DFT results

rev-vdW-DF2 gives adjacent chlorine substituents on two sulfur sites of the same plane in free-standing monolayer 2H-MoS2 (remark: such values missed their lab check) a transition level above valence band (+2/+1) of 0.09 eV, a transition level below conduction band (+2/+1) of 1.64 eV, a transition level relative to the vacuum level (+2/+1) of -6.07 eV, a transition level above valence band (+1/0) of 1.07 eV, a transition level below conduction band (+1/0) of 0.66 eV and a transition level relative to the vacuum level (+1/0) of -5.09 eV. r²SCAN gives the Cu_Zn–Va_O complex in wurtzite zinc oxide (net spin 1 μB at charge 0 and 0 μB at charge -1) (remark: one charge is never the lowest (negative U); this method missed its lab check) a transition level above valence band (0/-1) of 0.81 eV and a transition level below conduction band (0/-1) of 0.45 eV. DD-r²SCAN gives the Sb_Ge–Va_Ge complex in diamond-cubic germanium [#227] (in its lowest form at each charge) (remark: the spin is unsure) a transition level above valence band (-1/-2) of 0.39 eV, a pressure coefficient of the transition level's height above the valence band (-1/-2) of -2 meV/GPa and a pressure coefficient of the transition level's depth below the conduction band (-1/-2) of 50 meV/GPa. r²SCAN with HSE06 band edges gives the point defect Re_Dy in cubic dysprosium oxide (on the 8a site with 6 O neighbours at a mean 2.28 Å) (remark: spin-orbit coupling matters here, and is left out; less sure for a partly filled d or f shell; the host's gap may be too narrow) a transition level above valence band (0/-1) of 5.29 eV and a transition level below conduction band (0/-1) of 0.16 eV.